| compound | symmetry | case | functional | remark | result |
|---|---|---|---|---|---|
| monoclinic hafnium oxide | - | complex of a Cu interstitial and Hf-site Mg, lowest-energy configuration for each charge state | HSE06 | not checked against measurements | ΔE^f (q = +1, E$_{F}$ = E$_{v}$, hydrostatic, ΔV/V$_{0}$ = -1.5%) 77 meV; ΔE^f (q = +1, E$_{F}$ = E$_{v}$, hydrostatic, ΔV/V$_{0}$ = +1.5%) -88 meV; E$_{form}$(ε$_{biax}$ = -2%) − E$_{form}$(ε$_{biax}$ = 0), (001) plane, q = +1, E$_{F}$ = E$_{V}$ 104 meV; E$_{form}$(ε$_{biax}$ = +2%) − E$_{form}$(ε$_{biax}$ = 0), (001) plane, q = +1, E$_{F}$ = E$_{V}$ -174 meV; formation energy change ΔE$_{form}$ at the VBM for defect charge +1 (uniaxial stress ∥ [100], -1% strain) 54 meV; formation energy change ΔE$_{form}$ at the VBM for defect charge +1 (uniaxial stress ∥ [100], +1% strain) -57 meV |
| B2 nickel monoaluminide | Pm-3m | Al-site Sc | PBEsol | not checked against measurements | formation energy change ΔE$_{form}$ for a -1.5% hydrostatic change in cell volume 113 meV; formation energy change ΔE$_{form}$ for a +1.5% hydrostatic change in cell volume -109 meV; E$_{f}$(ε) − E$_{f}$(0) for biaxial strain ε = -2% in the (001) plane 118 meV; E$_{f}$(ε) − E$_{f}$(0) for biaxial strain ε = +2% in the (001) plane -83 meV; change in defect formation energy at -1% strain under uniaxial stress along [100] 18 meV; change in defect formation energy at +1% strain under uniaxial stress along [100] -14 meV |
| rock-salt TiC | Fm-3m | Ir on Ti's site | PBEsol | not checked against measurements | formation energy change ΔE$_{form}$ for a -1.5% hydrostatic change in cell volume -9 meV; formation energy change ΔE$_{form}$ for a +1.5% hydrostatic change in cell volume 12 meV; E$_{f}$(ε) − E$_{f}$(0) for biaxial strain ε = -2% in the (001) plane -24 meV; E$_{f}$(ε) − E$_{f}$(0) for biaxial strain ε = +2% in the (001) plane 26 meV; change in defect formation energy at -1% strain under uniaxial stress along [100] -5 meV; change in defect formation energy at +1% strain under uniaxial stress along [100] 4 meV |
| alpha-quartz germanium dioxide | - | complex of a vacant Ge site and O-site F, lowest-energy configuration for each charge state | HSE06 | the supercell may bias an open shell's anisotropy; not checked against measurements | hydrostatic strain-induced shift in formation energy for charge state q = 0 at ΔV/V = -1.5% -41 meV; hydrostatic strain-induced shift in formation energy for charge state q = 0 at ΔV/V = +1.5% 36 meV; formation enthalpy change of the defect in charge state 0 with +2% equibiaxial strain in the (001) plane 142 meV; E$_{form}$(ε = -1%) − E$_{form}$(ε = 0), uniaxial σ ∥ [100], q = 0, lowest-energy orientation -121 meV; E$_{form}$(ε = +1%) − E$_{form}$(ε = 0), uniaxial σ ∥ [100], q = 0, lowest-energy orientation -22 meV |
| HfZrO4 | Pc | W on Hf's site next to a vacancy of Zr, an ordered alloy, in its lowest form at each charge | HSE06 | the supercell may bias an open shell's anisotropy; not checked against measurements | ΔE^f (q = -4, E$_{F}$ = E$_{v}$, hydrostatic, ΔV/V$_{0}$ = -1.5%) 148 meV; ΔE^f (q = -4, E$_{F}$ = E$_{v}$, hydrostatic, ΔV/V$_{0}$ = +1.5%) -153 meV; E$_{form}$(ε$_{biax}$ = -2%) − E$_{form}$(ε$_{biax}$ = 0), (001) plane, q = -4, E$_{F}$ = E$_{V}$ -20 meV; E$_{form}$(ε$_{biax}$ = +2%) − E$_{form}$(ε$_{biax}$ = 0), (001) plane, q = -4, E$_{F}$ = E$_{V}$ -170 meV; formation energy change ΔE$_{form}$ at the VBM for defect charge -4 (uniaxial stress ∥ [100], -1% strain) -72 meV; formation energy change ΔE$_{form}$ at the VBM for defect charge -4 (uniaxial stress ∥ [100], +1% strain) 52 meV |
| aluminum | - | substitutional Zr | PBEsol | this method missed its lab check | formation energy change ΔE$_{form}$ for a -1.5% hydrostatic change in cell volume 59 meV; formation energy change ΔE$_{form}$ for a +1.5% hydrostatic change in cell volume -54 meV; E$_{f}$(ε) − E$_{f}$(0) for biaxial strain ε = -2% in the (111) plane 113 meV; E$_{f}$(ε) − E$_{f}$(0) for biaxial strain ε = +2% in the (111) plane -48 meV; change in defect formation energy at -1% strain under uniaxial stress along [100] 9 meV; change in defect formation energy at +1% strain under uniaxial stress along [100] -14 meV |
| NiSi2 | Fm-3m | Si on Ni's site | PBEsol | not checked against measurements | formation energy change ΔE$_{form}$ for a -1.5% hydrostatic change in cell volume 137 meV; formation energy change ΔE$_{form}$ for a +1.5% hydrostatic change in cell volume -134 meV; E$_{f}$(ε) − E$_{f}$(0) for biaxial strain ε = -2% in the (001) plane 273 meV; E$_{f}$(ε) − E$_{f}$(0) for biaxial strain ε = +2% in the (001) plane 46 meV; change in defect formation energy at -1% strain under uniaxial stress along [100] 32 meV; change in defect formation energy at +1% strain under uniaxial stress along [100] 2 meV |
| aluminum nitride | - | Al-site Hf, lowest-energy configuration for each charge state | HSE06 | not checked against measurements | hydrostatic strain-induced shift in formation energy for charge state q = 0 at ΔV/V = -1.5% 192 meV; hydrostatic strain-induced shift in formation energy for charge state q = 0 at ΔV/V = +1.5% -187 meV; formation enthalpy change of the defect in charge state 0 with -2% equibiaxial strain in the (001) plane 392 meV; formation enthalpy change of the defect in charge state 0 with +2% equibiaxial strain in the (001) plane -424 meV; E$_{form}$(ε = -1%) − E$_{form}$(ε = 0), uniaxial σ ∥ [100], q = 0, lowest-energy orientation 62 meV; E$_{form}$(ε = +1%) − E$_{form}$(ε = 0), uniaxial σ ∥ [100], q = 0, lowest-energy orientation -80 meV |
| titanium nitride | - | Ti-site Pt | PBEsol | not checked against measurements | formation energy change ΔE$_{form}$ for a -1.5% hydrostatic change in cell volume 180 meV; formation energy change ΔE$_{form}$ for a +1.5% hydrostatic change in cell volume -177 meV; E$_{f}$(ε) − E$_{f}$(0) for biaxial strain ε = -2% in the (001) plane, most favorable orientation 230 meV; E$_{f}$(ε) − E$_{f}$(0) for biaxial strain ε = +2% in the (001) plane, most favorable orientation -469 meV; formation energy at -1% strain under [100] uniaxial stress relative to the unstrained crystal, energetically most favourable orientation 50 meV; formation energy at +1% strain under [100] uniaxial stress relative to the unstrained crystal, energetically most favourable orientation -128 meV |
| alpha-quartz silica | P3$_{2}$21 | complex of O-site F and Si-site C, lowest-energy configuration for each charge state | HSE06 | depends on the cell's size; not checked against measurements | ΔE^f (q = -1, E$_{F}$ = E$_{v}$, hydrostatic, ΔV/V$_{0}$ = -1.5%) -110 meV; ΔE^f (q = -1, E$_{F}$ = E$_{v}$, hydrostatic, ΔV/V$_{0}$ = +1.5%) 114 meV; E$_{form}$(ε$_{biax}$ = -2%) − E$_{form}$(ε$_{biax}$ = 0), (001) plane, q = -1, E$_{F}$ = E$_{V}$ -257 meV; change in defect formation energy at -1% strain under uniaxial stress along [100] for charge state -1, most favorable orientation, Fermi level at the VBM -124 meV; change in defect formation energy at +1% strain under uniaxial stress along [100] for charge state -1, most favorable orientation, Fermi level at the VBM -11 meV |
| wurtzite ZnO | P63mc | interstitial N, in its lowest form at each charge | HSE06 | not checked against measurements | ΔE^f (q = +1, E$_{F}$ = E$_{v}$, hydrostatic, ΔV/V$_{0}$ = -1.5%) 207 meV; ΔE^f (q = +1, E$_{F}$ = E$_{v}$, hydrostatic, ΔV/V$_{0}$ = +1.5%) -202 meV; E$_{form}$(ε$_{biax}$ = -2%) − E$_{form}$(ε$_{biax}$ = 0), (001) plane, q = +1, E$_{F}$ = E$_{V}$ 313 meV; E$_{form}$(ε$_{biax}$ = +2%) − E$_{form}$(ε$_{biax}$ = 0), (001) plane, q = +1, E$_{F}$ = E$_{V}$ -332 meV; change in defect formation energy at -1% strain under uniaxial stress along [100] for charge state +1, most favorable orientation, Fermi level at the VBM 44 meV; change in defect formation energy at +1% strain under uniaxial stress along [100] for charge state +1, most favorable orientation, Fermi level at the VBM -39 meV |
| silicon | - | complex of a Li interstitial and substitutional B, lowest-energy configuration for each charge state | HSE06 | - | hydrostatic strain-induced shift in formation energy for charge state q = 0 at ΔV/V = -1.5% -111 meV; hydrostatic strain-induced shift in formation energy for charge state q = 0 at ΔV/V = +1.5% 105 meV; formation energy relative to the unstrained crystal at -2% biaxial strain in the (001) plane, most stable orientation, defect charge 0 -182 meV; formation energy relative to the unstrained crystal at +2% biaxial strain in the (001) plane, most stable orientation, defect charge 0 179 meV; E$_{form}$(ε = -1%) − E$_{form}$(ε = 0), uniaxial σ ∥ [110], q = 0, lowest-energy orientation -50 meV; E$_{form}$(ε = +1%) − E$_{form}$(ε = 0), uniaxial σ ∥ [110], q = 0, lowest-energy orientation 35 meV |
| anatase TiO2 | I41/amd | Zn on Ti's site, in its lowest form at each charge | HSE06 | not checked against measurements | ΔE^f (q = -2, E$_{F}$ = E$_{v}$, hydrostatic, ΔV/V$_{0}$ = -1.5%) 93 meV; E$_{form}$(ε$_{biax}$ = -2%) − E$_{form}$(ε$_{biax}$ = 0), (001) plane, q = -2, E$_{F}$ = E$_{V}$ 285 meV; formation energy change ΔE$_{form}$ at the VBM for defect charge -2 (uniaxial stress ∥ [100], -1% strain) 66 meV |
| CsCl-type ruthenium aluminide | - | Al-site Mo | PBEsol | not checked against measurements | formation energy change ΔE$_{form}$ for a -1.5% hydrostatic change in cell volume 60 meV; formation energy change ΔE$_{form}$ for a +1.5% hydrostatic change in cell volume -54 meV; E$_{f}$(ε) − E$_{f}$(0) for biaxial strain ε = -2% in the (001) plane 101 meV; E$_{f}$(ε) − E$_{f}$(0) for biaxial strain ε = +2% in the (001) plane -54 meV; change in defect formation energy at -1% strain under uniaxial stress along [100] 16 meV; change in defect formation energy at +1% strain under uniaxial stress along [100] -12 meV |
| rutile SnO2 | P42/mnm | Ag on Sn's site, in its lowest form at each charge | HSE06 | the supercell may bias an open shell's anisotropy; not checked against measurements | hydrostatic strain-induced shift in formation energy for charge state q = 0 at ΔV/V = -1.5% -24 meV; hydrostatic strain-induced shift in formation energy for charge state q = 0 at ΔV/V = +1.5% 17 meV; formation enthalpy change of the defect in charge state 0 with -2% equibiaxial strain in the (001) plane -135 meV; formation enthalpy change of the defect in charge state 0 with +2% equibiaxial strain in the (001) plane -54 meV; formation energy change ΔE$_{form}$ of the defect in charge state 0 (uniaxial stress ∥ [100], -1% strain) -12 meV; formation energy change ΔE$_{form}$ of the defect in charge state 0 (uniaxial stress ∥ [100], +1% strain) 9 meV |
| bixbyite indium oxide | - | In-site Re, lowest-energy configuration for each charge state | HSE06 | the supercell may bias an open shell's anisotropy; not checked against measurements | ΔE^f (q = +3, E$_{F}$ = E$_{v}$, hydrostatic, ΔV/V$_{0}$ = -1.5%) 27 meV; ΔE^f (q = +3, E$_{F}$ = E$_{v}$, hydrostatic, ΔV/V$_{0}$ = +1.5%) -32 meV; E$_{f}$(ε) − E$_{f}$(0) for charge state q = +3 with E$_{F}$ at the VBM, biaxial strain ε = -2% in the (001) plane, most favorable orientation 96 meV; E$_{f}$(ε) − E$_{f}$(0) for charge state q = +3 with E$_{F}$ at the VBM, biaxial strain ε = +2% in the (001) plane, most favorable orientation -25 meV; change in defect formation energy at -1% strain under uniaxial stress along [110] for charge state +3, most favorable orientation, Fermi level at the VBM 16 meV; change in defect formation energy at +1% strain under uniaxial stress along [110] for charge state +3, most favorable orientation, Fermi level at the VBM -13 meV |
| cubic tantalum carbide | - | Ta-site Y | PBEsol | not checked against measurements | formation energy change ΔE$_{form}$ for a -1.5% hydrostatic change in cell volume 202 meV; formation energy change ΔE$_{form}$ for a +1.5% hydrostatic change in cell volume -200 meV; E$_{f}$(ε) − E$_{f}$(0) for biaxial strain ε = -2% in the (001) plane 458 meV; E$_{f}$(ε) − E$_{f}$(0) for biaxial strain ε = +2% in the (001) plane -433 meV; change in defect formation energy at -1% strain under uniaxial stress along [100] 98 meV; change in defect formation energy at +1% strain under uniaxial stress along [100] -96 meV |
| iridium | - | vacancy | PBEsol | this method missed its lab check | formation energy change ΔE$_{form}$ for a -1.5% hydrostatic change in cell volume -200 meV; formation energy change ΔE$_{form}$ for a +1.5% hydrostatic change in cell volume 179 meV; E$_{f}$(ε) − E$_{f}$(0) for biaxial strain ε = -2% in the (111) plane -473 meV; E$_{f}$(ε) − E$_{f}$(0) for biaxial strain ε = +2% in the (111) plane 289 meV; change in defect formation energy at -1% strain under uniaxial stress along [100] -63 meV; change in defect formation energy at +1% strain under uniaxial stress along [100] 47 meV |
| 4H-SiC | P63mc | interstitial H next to interstitial O, in its lowest form at each charge | HSE06 | not checked against measurements | ΔE^f (q = +1, E$_{F}$ = E$_{v}$, hydrostatic, ΔV/V$_{0}$ = -1.5%) 248 meV; ΔE^f (q = +1, E$_{F}$ = E$_{v}$, hydrostatic, ΔV/V$_{0}$ = +1.5%) -239 meV; E$_{form}$(ε$_{biax}$ = -2%) − E$_{form}$(ε$_{biax}$ = 0), (001) plane, q = +1, E$_{F}$ = E$_{V}$ 757 meV; E$_{form}$(ε$_{biax}$ = +2%) − E$_{form}$(ε$_{biax}$ = 0), (001) plane, q = +1, E$_{F}$ = E$_{V}$ -534 meV; change in defect formation energy at -1% strain under uniaxial stress along [100] for charge state +1, most favorable orientation, Fermi level at the VBM 110 meV; change in defect formation energy at +1% strain under uniaxial stress along [100] for charge state +1, most favorable orientation, Fermi level at the VBM -134 meV |
| cubic boron nitride | F-43m | N-site O, lowest-energy configuration for each charge state | HSE06 | not checked against measurements | ΔE^f (q = -1, E$_{F}$ = E$_{v}$, hydrostatic, ΔV/V$_{0}$ = -1.5%) 174 meV; ΔE^f (q = -1, E$_{F}$ = E$_{v}$, hydrostatic, ΔV/V$_{0}$ = +1.5%) -176 meV; E$_{f}$(ε) − E$_{f}$(0) for charge state q = -1 with E$_{F}$ at the VBM, biaxial strain ε = -2% in the (001) plane, most favorable orientation 158 meV; E$_{f}$(ε) − E$_{f}$(0) for charge state q = -1 with E$_{F}$ at the VBM, biaxial strain ε = +2% in the (001) plane, most favorable orientation -607 meV; change in defect formation energy at -1% strain under uniaxial stress along [110] for charge state -1, most favorable orientation, Fermi level at the VBM -51 meV; change in defect formation energy at +1% strain under uniaxial stress along [110] for charge state -1, most favorable orientation, Fermi level at the VBM -192 meV |
| platinum | - | substitutional Hf | PBEsol | this method missed its lab check | formation energy change ΔE$_{form}$ for a -1.5% hydrostatic change in cell volume 95 meV; formation energy change ΔE$_{form}$ for a +1.5% hydrostatic change in cell volume -93 meV; E$_{f}$(ε) − E$_{f}$(0) for biaxial strain ε = -2% in the (111) plane 156 meV; E$_{f}$(ε) − E$_{f}$(0) for biaxial strain ε = +2% in the (111) plane -38 meV; change in defect formation energy at -1% strain under uniaxial stress along [100] 12 meV; change in defect formation energy at +1% strain under uniaxial stress along [100] -10 meV |
| hafnon (hafnium silicate) | - | Hf-site La, lowest-energy configuration for each charge state | HSE06 | not checked against measurements | ΔE^f (q = -1, E$_{F}$ = E$_{v}$, hydrostatic, ΔV/V$_{0}$ = -1.5%) 395 meV; ΔE^f (q = -1, E$_{F}$ = E$_{v}$, hydrostatic, ΔV/V$_{0}$ = +1.5%) -387 meV; E$_{form}$(ε$_{biax}$ = -2%) − E$_{form}$(ε$_{biax}$ = 0), (001) plane, q = -1, E$_{F}$ = E$_{V}$ 746 meV; E$_{form}$(ε$_{biax}$ = +2%) − E$_{form}$(ε$_{biax}$ = 0), (001) plane, q = -1, E$_{F}$ = E$_{V}$ -665 meV; change in defect formation energy at -1% strain under uniaxial stress along [100] for charge state -1, most favorable orientation, Fermi level at the VBM 171 meV; change in defect formation energy at +1% strain under uniaxial stress along [100] for charge state -1, most favorable orientation, Fermi level at the VBM -164 meV |
| monoclinic IGZO | P2/m | O self-interstitial, cation-ordered structure, lowest-energy configuration for each charge state | HSE06 | not checked against measurements | hydrostatic strain-induced shift in formation energy for charge state q = 0 at ΔV/V = -1.5% 173 meV; hydrostatic strain-induced shift in formation energy for charge state q = 0 at ΔV/V = +1.5% -166 meV; formation enthalpy change of the defect in charge state 0 with -2% equibiaxial strain in the (001) plane 65 meV; formation enthalpy change of the defect in charge state 0 with +2% equibiaxial strain in the (001) plane -40 meV; formation energy change ΔE$_{form}$ of the defect in charge state 0 (uniaxial stress ∥ [100], -1% strain) 35 meV; formation energy change ΔE$_{form}$ of the defect in charge state 0 (uniaxial stress ∥ [100], +1% strain) -34 meV |
| zinc-blende SiGe | F-43m | Y on Si's site, an ordered alloy, in its lowest form at each charge | HSE06 | not checked against measurements | ΔE^f (q = -1, E$_{F}$ = E$_{v}$, hydrostatic, ΔV/V$_{0}$ = -1.5%) 100 meV; ΔE^f (q = -1, E$_{F}$ = E$_{v}$, hydrostatic, ΔV/V$_{0}$ = +1.5%) -104 meV; E$_{f}$(ε) − E$_{f}$(0) for charge state q = -1 with E$_{F}$ at the VBM, biaxial strain ε = -2% in the (001) plane, most favorable orientation 20 meV; E$_{f}$(ε) − E$_{f}$(0) for charge state q = -1 with E$_{F}$ at the VBM, biaxial strain ε = +2% in the (001) plane, most favorable orientation -403 meV; change in defect formation energy at -1% strain under uniaxial stress along [110] for charge state -1, most favorable orientation, Fermi level at the VBM -56 meV; change in defect formation energy at +1% strain under uniaxial stress along [110] for charge state -1, most favorable orientation, Fermi level at the VBM -110 meV |